Q: What does r2SCAN+rVV10 give for a surface Si atom (bonded to 3 N, and to F of the adsorbate; 0.2 Å below the adsorbate-free surface's top heavy atom; one of 3 alike) beside reacted ClF3 (split into Cl (on N) and 3 × F (on Si)) on β-Si₃N₄ (0001) surface without adsorbates (adsorbate coverage of 0.67 per nm²) (remark: the surface is metastable, as it has a lower form; other products may be lower)?
A: The minimum bond distance r_min(Si–N) is 1.68 angstrom, the max. Si-N bond distance is 1.77 angstrom and the silicon–fluorine bond distance to the adsorbate is 1.57 angstrom.